Calculated properties

Formula & Space group & Case & Functional & Remark & E_form [eV] \\
\hline
Hf2Zr2C3 & P-1 & neutral Zr-on-Hf antisite, 28-atom cell, from the pure elements & r²SCAN+rVV10 & - & 0.10 \\
ordered Sn0.8Ge0.2Te & C2/m & neutral Sn_Te defect (site 1 of 3), relative to the pure elements, supercell of 30 atoms & r²SCAN & doubtful & 1.25 \\
Ti5Au2Al & I4/mmm & neutral Au vacancy, 32-atom cell, from the pure elements & r²SCAN+SOC & doubtful: it includes the strain energy of another functional's geometry & 2.17 \\
Y2TiPt3Al4 & P-4m2 & neutral Al_Pt defect (8-fold site), relative to the pure elements, supercell of 30 atoms & PET-MAD-S 1.6 (machine-learned potential) & - & 1.57 \\
Rh2PdSb & I4/mmm & neutral Sb vacancy, 32-atom cell, from the pure elements & GGA-PBEsol & - & 3.94 \\
Pd3Au12In & P4/mmm & neutral Pd vacancy (site 2 of 2), 32-atom cell, from the pure elements & MS1 & doubtful: it includes the strain energy of another functional's geometry & 0.76 \\
TaWS3Se & Pm & neutral H interstitial, 24-atom cell, from the pure elements & r²SCAN+D3(BJ) & - & -0.27 \\
CaCu11Si & P-1 & neutral H_i defect, relative to the pure elements, supercell of 26 atoms & PET-OMat-S (machine-learned potential) & - & 0.02 \\
Ca2ZnO3 & Immm & neutral V_O defect (site 2 of 2), relative to the pure elements, supercell of 30 atoms & HSE06 & - & 5.43 \\
Hf2ZrC3 & P-3m1 & neutral Zr vacancy, 36-atom cell, from the pure elements & HSE06 & doubtful: it includes the strain energy of another functional's geometry & 10.88 \\
312 MAX phase Zr3C2Sn & - & neutral V_Zr defect (3-fold site), relative to the pure elements, supercell of 36 atoms & r²SCAN+SOC & doubtful: it includes the strain energy of another functional's geometry & 4.95 \\
Ca3SnF2 & Cmcm & neutral V_Sn defect, relative to the pure elements, supercell of 24 atoms & AM05 & doubtful: it includes the strain energy of another functional's geometry & 3.57 \\
MgPt2In & I4/mmm & neutral Pt_Mg defect, relative to the pure elements, supercell of 32 atoms & rev-vdW-DF2 & - & 0.86 \\
Zn3Se2Te & P3m1 & neutral Cu_i defect, relative to the pure elements, supercell of 24 atoms & HSE06 & doubtful: it includes the strain energy of another functional's geometry & 2.54 \\
Nb2WSe2Te4 & P3m1 & neutral W_Te defect (site 3 of 4), relative to the pure elements, supercell of 36 atoms & HSE06 & doubtful: it includes the strain energy of another functional's geometry & 3.47 \\
La2Ru3RhGe4 & P-4m2 & neutral V_Ge defect (next to 1 Ge and 4 Ru), relative to the pure elements, supercell of 30 atoms & BEEF-vdW & doubtful: it includes the strain energy of another functional's geometry & 3.48 \\